Simulation summary

Q: What does DFT-r2SCAN give for InNi2FeN (P4/mmm, tetragonal)?
A: The unscreened Drude plasma frequency ħω_p is 2.78 eV, the lowest principal unscreened plasma frequency is 2.72 eV, the energy of the lowest plasmon mode is 14.88 eV, the solar absorptance of an opaque sample is 54 %, the luminous transmittance of a 10 nm thick film is 32 % and the hyperbolic bandwidth is 0.00 eV.

Q: What does DFT-r2SCAN give for Ni4Zn3Ga2 (C2/m)?
A: The unscreened Drude plasma frequency ħω_p is 6.06 eV, the lowest principal unscreened plasma frequency is 4.81 eV, the energy of the lowest plasmon mode is 15.31 eV, the plasmonic quality factor −ε1/ε2 at 633 nm is 0.33, the solar absorptance of an opaque sample is 39 % and the luminous transmittance of a 10 nm thick film is 37 %.

Task: estimate the DFT-r2SCAN result for AuCu3Pt2 (P4/mmm, tetragonal).
Answer: ε2^inter(0.5 eV) 48, ε2^inter(0.75 eV) 32, ε2^inter(1 eV) 30, ε2^inter(1.25 eV) 27, ε2^inter(1.5 eV) 24 and ε2^inter(2 eV) 15

Task: estimate the DFT-r2SCAN result for Pd2Ag (C2/m).
Answer: plasma frequency ωp 4.69 eV, Fermi velocity vF (rms) 3.73 ×10⁵ m/s, bulk resistivity × electron mean free path 9.95 ×10⁻¹⁶ Ω m², plasma frequency along the direction where it is lowest 4.06 eV, ħω_p (max) 5.55 eV and best-axis ρλ 6.58 ×10⁻¹⁶ Ω m²

Q: What does DFT-r2SCAN give for Sr2Pt2Ag (Immm)?
A: The real part of the dielectric function at 633 nm is 1.3 and the imaginary permittivity ε″ at 633 nm is 13.

Task: estimate the r2SCAN+U result for Co2CuF9 (C2, monoclinic).
Answer: shear modulus G 48.1 GPa, Young's modulus 125 GPa, lateral contraction ratio ν 0.30, calculated density 3.62 g/cm^3, K 104 GPa and A^U 3.7

Q: What does DFT-HSE06 give for C15H11F2NO (P-1)?
A: The theoretical min. direct gap is 3.30 eV and the theoretical fundamental gap including spin–orbit effects is 3.27 eV.

Q: What does r2SCAN shifted to the HSE06 gap give for Zn(H2PO2)2·H2O (P21/c)?
A: The n∞ is 1.60, the high-frequency dielectric constant is 2.56, the n(589 nm) is 1.62, the long-wavelength Δn is 0.019, the birefringence at 589 nm is 0.019 and the νd is 62.